Calculated properties

With harmonic transition-state theory on rev-vdW-DF2, we obtain for the reaction Mo((CH3)3CN)2Cl2* → Mo((CH3)3CN)2Cl* + Cl* on Mo(110) precovered with 14.3 Zn per nm² (1.75 nm² cell) (remark: this method missed its lab check on clean surfaces' barriers; may be too fast, as any rise to the separated fragments isn't counted) a log10 of the reactive sticking probability at 300 °C of 0.0.
With harmonic transition-state theory on optB88-vdW//rev-vdW-DF2, we obtain for the NH₃* → NH₂* + H* step on the (111) facet of Ir precovered with 1.9 hfac per nm² (1.61 nm² cell, hfac: hexafluoroacetylacetonate) (remark: the same calculation in rev-vdW-DF2 missed its lab check on clean surfaces' barriers; any barrier to entering the layer is left out) a log10 of the unblocked reaction probability per gas-surface encounter at 300 °C (no blocking by the layer) of -3.1.
Calculations on the dissociation of adsorbed Si₃H₈ into adsorbed SiH₃SiHSiH₃ and H on the Si-terminated C54-TiSi₂(111) surface precovered with 10.3 CH₃/nm² (periodic surface cell of 1.36 square nanometres) with harmonic transition-state theory on optB88-vdW//rev-vdW-DF2 (remark: the same calculation in rev-vdW-DF2 missed its lab check on clean surfaces' barriers; the layer has a lower arrangement that the search missed; the surface itself rearranges; the layer rearranges into a lower form than its reference; may include a further rebuilding of the surface; the barrier may be too low, as DFT didn't follow the whole path) yield a log10 of the unblocked reaction probability per gas-surface encounter at 300 °C (no blocking by the layer) of -14.6.
Calculations on HCOOH* → CHOH* + O* on Ru(101̄5) with 2.4 Me-amd per nm² (1.69 nm² cell, Me-amd: N,N'-dimethylacetamidinate) with harmonic transition-state theory on rev-vdW-DF2 (remark: this method missed its lab check on clean surfaces' barriers; any barrier to entering the layer is left out) yield a log10 of the unblocked reaction probability per gas-surface encounter at 300 °C (no blocking by the layer) of -2.4.
Calculations on SiH₃N(CH₃)₂* → N(CH₃)₂* + SiH₃* on O-precovered, Si-terminated Mo₃Si(110) (16.3 O/nm²) (periodic surface cell of 1.35 square nanometres) with harmonic transition-state theory on RPBE//rev-vdW-DF2 (remark: the barrier may be too high, as the path starts above the reactants' lowest state; the surface itself rearranges; counts from the reactant's rearranged layer; the top may be too high, as its layer is in a higher form than the reactant's; the search may have missed a lower arrangement of the layer; may include a further rebuilding of the surface; any barrier to entering the layer is left out; may be too fast, as any rise to the separated fragments isn't counted) yield a log10 of the unblocked reaction probability per gas-surface encounter at 300 °C (no blocking by the layer) of -23.5.
Calculations on the reaction TiCpCl3* → Ti(cyclo[CCHCHCHCH])Cl3* + H* on Al-terminated γ-TiAl(110) precovered with 6.6 H per nm² (periodic surface cell of 1.37 square nanometres) with harmonic transition-state theory on r2SCAN+rVV10//rev-vdW-DF2 (remark: the same calculation in rev-vdW-DF2 missed its lab check on clean surfaces' barriers; the layer has a lower arrangement that the search missed; the energy of spin polarization is rev-vdW-DF2's; counts from the reactant's rearranged layer; the top may be too high, as its layer is in a higher form than the reactant's; the slab's lower magnetic state isn't used; may be too fast, as any rise to the separated fragments isn't counted) yield a log10 of the unblocked reaction probability per gas-surface encounter at 300 °C (no blocking by the layer) of -0.3.
With harmonic transition-state theory on RPBE//rev-vdW-DF2, we obtain for the reaction CH3CH2I* → CH3CHI* + H* on Rh(111) precovered with 3.0 PF3 per nm² (1.01 nm² cell) (remark: the barrier may be too high, as the path starts above the reactants' lowest state; any barrier to entering the layer is left out; only an estimate, as no saddle converged; may be too fast, as any rise to the separated fragments isn't counted; a reactant or product has no intact minimum; further bonds break past the saddle) a log10 of the unblocked reaction probability per gas-surface encounter at 300 °C (no blocking by the layer) of -13.4.
Calculations on WO₂Cl₂* → WOCl₂* + O* on Cl-precovered, Si-terminated tetragonal WSi₂(112) (8.0 Cl/nm²) (periodic surface cell of 1.24 square nanometres) with harmonic transition-state theory on RPBE//rev-vdW-DF2 (remark: the layer has a lower arrangement that the search missed; the surface itself rearranges; the layer rearranges into a higher form than its reference, and a lower one may exist; may include a further rebuilding of the surface; may be too fast, as any rise to the separated fragments isn't counted) yield a log10 of the unblocked reaction probability per gas-surface encounter at 300 °C (no blocking by the layer) of -31.8.
With harmonic transition-state theory on optB88-vdW//rev-vdW-DF2, we obtain for AlH(CH₃)₂* → Al(CH₃)₂* + H* on Br-precovered Al/Sc-terminated Al₃Sc(111) (8.6 Br/nm²) (periodic surface cell of 1.16 square nanometres) (remark: the same calculation in rev-vdW-DF2 missed its lab check on clean surfaces' barriers; the saddle has no imaginary mode on a rigid slab; any barrier to entering the layer is left out) a log10 of the unblocked reaction probability per gas-surface encounter at 300 °C (no blocking by the layer) of 0.0.
Calculations on NbI₅* scission to NbI₄* + I* on Si-terminated NbSi₂ (101̄2) precovered by 5.2 I nm⁻² (periodic surface cell of 1.53 square nanometres) with harmonic transition-state theory on RPBE//rev-vdW-DF2 (remark: any barrier to entering the layer is left out; only an estimate, as no saddle converged; may be too fast, as any rise to the separated fragments isn't counted) yield a log10 of the unblocked reaction probability per gas-surface encounter at 300 °C (no blocking by the layer) of -6.1.
Calculations on the reaction IrCl3* → IrCl2* + Cl* on Si-terminated IrSi(011) (axes b < a < c) precovered with 3.8 N(CH3)2 per nm² (periodic surface cell of 1.57 square nanometres) with harmonic transition-state theory on optB88-vdW//rev-vdW-DF2 (remark: the same calculation in rev-vdW-DF2 missed its lab check on clean surfaces' barriers; the saddle has no imaginary mode on a rigid slab; the layer rearranges into a higher form than its reference, and a lower one may exist; an earlier saddle may be higher; may be too fast, as any rise to the separated fragments isn't counted) yield a log10 of the unblocked reaction probability per gas-surface encounter at 300 °C (no blocking by the layer) of 0.0.
Calculations on the reaction SiHCl3* → SiHCl2* + Cl* on Co/Si-terminated CoSi(100) precovered with 8.5 Cl per nm² (1.17 nm² cell) with harmonic transition-state theory on r2SCAN+rVV10//rev-vdW-DF2 (remark: the same calculation in rev-vdW-DF2 missed its lab check on clean surfaces' barriers; the saddle has no imaginary mode on a rigid slab; the layer rearranges into a higher form than its reference, and a lower one may exist; any barrier to entering the layer is left out; the slab's lower magnetic state isn't used) yield a log10 of the unblocked reaction probability per gas-surface encounter at 300 °C (no blocking by the layer) of -25.0.
With harmonic transition-state theory on RPBE//rev-vdW-DF2, we obtain for the reaction Ni(EtCp)2* → Ni(cyclo[C(CHCH3)CHCHCHCH])(EtCp)* + H* on Ni/Si-terminated NiSi(111) precovered with 2.6 N(CH3)2 per nm² (periodic surface cell of 1.54 square nanometres) (remark: any barrier to entering the layer is left out; may be too fast, as any rise to the separated fragments isn't counted) a log10 of the unblocked reaction probability per gas-surface encounter at 300 °C (no blocking by the layer) of -21.8.
With harmonic transition-state theory on optB88-vdW//rev-vdW-DF2, we obtain for MoO₂Br₂* → MoOBr₂* + O* on I-precovered, Si-terminated tetragonal MoSi₂(112) (5.6 I/nm²) (periodic surface cell of 1.24 square nanometres) (remark: the same calculation in rev-vdW-DF2 missed its lab check on clean surfaces' barriers; the barrier may be too high, as the path starts above the reactants' lowest state; the surface itself rearranges; the layer rearranges into a higher form than its reference, and a lower one may exist; the search may have missed a lower arrangement of the layer; may be too fast, as any rise to the separated fragments isn't counted) a log10 of the unblocked reaction probability per gas-surface encounter at 300 °C (no blocking by the layer) of 0.0.
With harmonic transition-state theory on optB88-vdW//rev-vdW-DF2, we obtain for the reaction Co(acac)2* → Co(acac)* + acac* on Al/Co-terminated CoAl(110) (acac: acetylacetonate) (remark: the same calculation in rev-vdW-DF2 missed its lab check on barriers) a log10 of the reactive sticking probability at 300 °C of 0.0.
Calculations on SiHCl₃* → SiHCl₂* + Cl* on I-precovered, Si-terminated TaSi₂(101̄2) (6.5 I/nm²) (periodic surface cell of 1.53 square nanometres) with harmonic transition-state theory on RPBE//rev-vdW-DF2 (remark: the surface itself rearranges; the layer rearranges into a higher form than its reference, and a lower one may exist; the search may have missed a lower arrangement of the layer) yield a log10 of the unblocked reaction probability per gas-surface encounter at 300 °C (no blocking by the layer) of -40.2.